Calculated properties

Crystal; Space group; Functional; Mean atomic volume [Å3/atom]
cubic Mg3SbN; Pm-3m, cubic; DFT-r2SCAN; 16.4
PdZrO3; C2; DFT-r2SCAN; 12.1